Computed values

MgSn2Zn3O6 (P4mm) / r²SCAN+D3(BJ) / m_h* (harmonic average over directions): 0.790 m_e / median energy of optical excitations: 5.735 eV
C₄H₁₂Br₆O₄Ta₂ (P-1, no. 2), at 0.5 GPa / LDA (remark: doubtful) / m_h* (harmonic average over directions): 4.667 m_e